Simulation summary

| Crystal | Space group | Method | Modulus of rigidity [GPa] | Young modulus [GPa] | experimental value |
|---|---|---|---|---|---|
| GaZn3Li | Cmcm, No. 63 | r2SCAN+rVV10 | 47 | 115 | - |
| Cu2Sn | P4/nmm | r2SCAN+rVV10 | 41 | 109 | - |
| Sc5Sb4S | I4/m | DFT (r2SCAN) | 46 | 114 | - |
| SnLa2As | R-3m, No. 166 | r2SCAN+rVV10 | 25 | 67 | - |
| YCI | C2/m | r2SCAN+D4 | 15 | 37 | - |
| cubic BaF2 | Fm-3m | r2SCAN+rVV10 | 26 | 68 | shear modulus 25 GPa (cubic, 293 K, polycrystal average from single-crystal data), Young's modulus 65.3 GPa (single crystal, in the (111) plane, from single-crystal elastic compliances) |
| LaGdO2 | R-3m | DFT (r2SCAN) | 80 | 196 | - |
| Ni2Zr2Si3 | Cmcm, No. 63 | DFT (r2SCAN) | 101 | 254 | - |
| BiSr2 | I4/mmm, No. 139 | DFT (r2SCAN) | 21 | 49 | - |
| Sr2TeS | R-3m, No. 166 | DFT (r2SCAN) | 28 | 68 | - |
| SnAs3 | R-3m, No. 166 | r2SCAN+rVV10 | 27 | 67 | - |
| Cu3SiSe4 | I-42m, No. 121 | r2SCAN+rVV10 | 26 | 71 | - |
| IrSnS | P2_1/c, No. 14 | DFT (r2SCAN) | 89 | 221 | - |
| PdNb2Ta | Cmmm, No. 65 | DFT (r2SCAN) | 63 | 171 | - |
| Pb3La5 | P6_3/mcm, No. 193 | r2SCAN+rVV10 | 26 | 66 | - |
| HfNbC2 | R-3m | DFT (r2SCAN) | 208 | 501 | - |